r²SCAN+rVV10 with PBEsol's Born charges and ε∞ run on Sr4Ti3O10 in the Ruddlesden-Popper structure with 2 substitutional Ba on the Sr sublattice per 2-formula-unit cell, lowest arrangement found, stress-free, space group Cm, the ideal Ruddlesden-Popper cell's axes a ≤ b, single domain at 0 K and fixed strain (remark: this method missed its lab check; a very soft mode makes the permittivity uncertain along one axis; functionals disagree over twofold along one direction; functionals disagree on whether it's polar; the cell is polar, so this may be a frozen ferroelectric's response) finished: directionally averaged static relative permittivity εr = 550, εa(0) = 800, static relative permittivity along the b axis = 800, static relative permittivity along the c axis = 42.4
DFT (PBEsol) run on zinc-doped Hf0.5Zr0.5O2, monoclinic P21/c polymorph, 3.12% cation-site substitution, 1.56% of O sites vacant as compensation, +2% biaxial strain relative to the polar phase's (111) plane, lowest-energy orientation for this phase, one Zr16Hf15ZnO63 SQS cell (remark: not checked against measurements) finished: mean static relative permittivity at constant strain = 20.7, zero-frequency out-of-plane permittivity, strain-clamped, with long axis roughly 55° and twofold axis roughly 55° from the film normal and the normal in the obtuse monoclinic angle = 21.7, ⟨ε∞⟩ = 5.26, smallest principal component of the clamped static dielectric tensor = 17.5, intermediate principal static dielectric constant (strain-clamped) = 21.9, ε_max^S (static, largest principal value) = 22.7
DFT (PBEsol) run on perovskite-phase BaTiO3 with Nd occupying 3 of the Ba sites and Al occupying 3 of the Ti sites in 8 formula units, single-domain crystal at 0 K modeled by one zero-stress SQS, strain held fixed, space group P1, pseudocubic lattice constants a ≤ b ≤ c (remark: the same calculation in r2SCAN+rVV10 missed its lab check; a very soft mode makes the permittivity uncertain along one axis; functionals disagree over twofold along one direction; the cell is polar, so this may be a frozen ferroelectric's response) finished: directionally averaged static relative permittivity εr = 204, εa(0) = 63.4, static relative permittivity along the b axis = 438, static relative permittivity along the c axis = 111
DFT-LDA run on perovskite BaTiO3 with 2 Ba replaced by Pb in a supercell of 8 formula units, single SQS supercell, relaxed to zero stress, Cm symmetry, pseudocubic lattice with a ≤ b ≤ c, monodomain at 0 K, strain clamped (remark: the same calculation in r2SCAN+rVV10 missed its lab check; the cell is polar, so this may be a frozen ferroelectric's response) finished: directionally averaged static relative permittivity εr = 202, εa(0) = 271, static relative permittivity along the b axis = 271, static relative permittivity along the c axis = 64.8
DFT-LDA run on aluminum- and hydrogen-doped tetragonal HfO2 (space group P42/nmc) with Al on 3.12% of the cation sites and H on 1.56% of the anion sites, zero external stress, random alloy modelled by one Hf31AlO63H SQS (remark: the same calculation in r2SCAN+rVV10 missed its lab check; the tetragonal cell is distorted, and is tetragonal only on average) finished: mean static relative permittivity at constant strain = 28.3, smallest principal component of the clamped static dielectric tensor = 18.8, intermediate principal static dielectric constant (strain-clamped) = 30.3, ε_max^S (static, largest principal value) = 35.8
DFT (PBEsol) run on tin-doped tetragonal-phase ZrO2 (P42/nmc), doping level 6.25% of cation sites, 0% biaxial strain relative to the polar phase's (111) plane, lowest-energy orientation for this phase, one Zr30Sn2O64 SQS cell (remark: the same calculation in r2SCAN+rVV10 missed its lab check) finished: mean static relative permittivity at constant strain = 57.0, static ε^S33 in the film frame, fourfold axis at ~55° to the film normal = 59.9, smallest principal component of the clamped static dielectric tensor = 23.0, intermediate principal static dielectric constant (strain-clamped) = 68.7, ε_max^S (static, largest principal value) = 79.2
DFT (PBEsol) run on polar orthorhombic (Pca21) HfO2 with N on 3.12% of the anion sites and compensating vacancies on 1.56% of the O sites, (001) film at 0% biaxial strain, Hf32O61N2 cell (remark: not checked against measurements) finished: mean static relative permittivity at constant strain = 22.1, film k value (static, out-of-plane, fixed strain) = 22.5, ⟨ε∞⟩ = 5.22, κ along the long axis a (static, fixed strain) = 20.0, low-frequency dielectric constant along [010], clamped cell = 23.7, static relative permittivity εr along the polar c-axis at constant strain = 22.5
DFT (PBEsol) run on HfO2 in the tetragonal P42/nmc structure with Mg replacing 6.25% of the cations, charge-balanced by vacancies on 3.12% of the O sites, -2% biaxial strain relative to the polar phase's (111) plane, lowest-energy orientation for this phase, one Hf30Mg2O62 SQS cell (remark: the same calculation in r2SCAN+rVV10 missed its lab check; the tetragonal cell is distorted, and is tetragonal only on average) finished: mean static relative permittivity at constant strain = 40.7, static ε^S33 in the film frame, fourfold axis at ~55° to the film normal = 50.8, smallest principal component of the clamped static dielectric tensor = 17.7, intermediate principal static dielectric constant (strain-clamped) = 40.5, ε_max^S (static, largest principal value) = 63.9